[r2SCANh] ordered Li₃Mg₃Ga₀.₅Al₀.₅P₄ (I-4m2): magnetization M = 0.0 μB per atom
[r2SCAN+rVV10] NbMn₂ (Fd-3m), (111) surface: surface energy = 2.6 J/m2
[r²SCAN] KBa₂SrCrTiRu₂O₁₂ (P2₁/m): volume per atom = 13 Å³ per atom
[r2SCAN+rVV10] Ag₂InAs (P4/nmm): formation energy from the elements = 0.1 eV/atom
[r2SCAN+U] BaTi₂O₄ (Immm): ρ_calc = 5.39 g/cm^3, E_compound − E_competing phases = 156 meV/atom
[r2SCAN+rVV10] Rh₂Pd₃Bi₄ (Amm2): formation energy from the elements = -0.2 eV/atom
[HSE06+D3] Ag₂RhSiSe₅ (P2₁/m): theoretical VBM–CBM gap = 1.6 eV
[r2SCAN+DMFT at 600 K with a fixed double counting, paramagnetic] Ti₄MnCo₃ (Im-3m), double counting: fixed, bands: r2scan, kelvin: 600: Eg (DMFT, paramagnetic) = 0.0 eV, mass renormalisation factor within DMFT = 1.41, coefficient of the T-linear electronic heat capacity per formula unit in DMFT = 18.8 mJ/(mol K²), largest dynamically screened local magnetic moment along a single axis in the paramagnetic phase (DMFT) = 0.29 μB, maximum DMFT instantaneous local moment √⟨m_z²⟩ = 1.69 μB
[r²SCAN] Al₂RuO₆ (P4₂/mnm): highest magnetic moment on any atom = 1.14 μB, magnetisation μ0M = 0.27 T, magnitude of the spin polarisation P at the Fermi energy = 99 %, FM stabilisation energy against the most favourable competing order = 23 meV per magnetic atom
[r²SCAN] AuGaSiF₆ (P3): E_compound − E_competing phases = 60 meV/atom, cohesive energy per atom = 4.50 eV/atom, Fermi-level density of states = 0.07 per eV per atom
[r2SCAN+rVV10] Mg₂(CH₂O₂N)(BO₃) (Ama2): magnetization M = 0.0 μB per atom
[r²SCAN] Ti₈AlC₄ (I4/m): volume per atom = 13 Å³ per atom
[r2SCAN+rVV10] B₃AsP₂ (Imm2), (100) surface: surface energy = 2.0 J/m2
[r²SCAN] Zr₅Os₂B₈ (Immm): volume per atom = 12 Å³ per atom
[HSE06] Fe₃ScO₆ (R32): theoretical VBM–CBM gap = 3.5 eV
[r²SCAN] SrZnAl₂S₅ (P2₁/c): volume per atom = 24 Å³ per atom
[r²SCAN] TiReO4 (C2/m): G-modulus = 112 GPa, Young's modulus = 291 GPa
[r2SCAN+rVV10] K₂CdO(O₂) (Cc), (110) surface (remark: may be polar): surface energy = 0.6 J/m2
[r²SCAN] Ag2AlSn3Ge3 (Cmcm), no spin: volume per atom = 25 Å³ per atom
[AFQMC on cohesion (against r2SCAN)] BeCN₂ (P6₃cm): AFQMC correction to the cohesive energy = -0.09 eV/atom
[r²SCAN] FeIr₃ (P6₃/mmc), (10-12) surface: workfunction = 5.0 eV
[r2SCAN+rVV10] Zn₂MnWS₆ (P1): formation energy from the elements = -0.8 eV/atom
[r²SCAN] BaLa₂SnTe₂ (Cmcm): magnetization M = 0.0 μB per atom
[r²SCAN] SrW₂O₇ (P-1): formation energy from the elements = -2.6 eV/atom
[r²SCAN] SiO (C2): formation energy from the elements = -2.2 eV/atom; vs experiment: SiO (amorphous): formation enthalpy = -103 kcal/mol
[r2SCAN+rVV10] In₂CrTe₆ (C2/c): magnetization M = 0.0 μB per atom
[r2SCAN+rVV10] Mg₂Ti₂Se₅ (C2/c): highest magnetic moment on any atom = 0.67 μB, magnetisation μ0M = 0.00 T, FM stabilisation energy against the most favourable competing order = -9 meV per magnetic atom
[r2SCAN+rVV10] BiIr₂O₇ (P2/c) (remark: the magnetic order is undecided): magnetization M = 0.0 μB per atom
[r²SCAN] Mg₂Sc₂O₅ (P-1): volume per atom = 11 Å³ per atom
[r2SCAN+U] Zn₂FeScO₅ (P2/m): formation energy from the elements = -2.3 eV/atom
[r²SCAN] MnGeO4 (Pmma): G-modulus = 137 GPa, Young's modulus = 349 GPa
[r2SCAN+rVV10] SrC₃ (C2/m): magnetization M = 0.0 μB per atom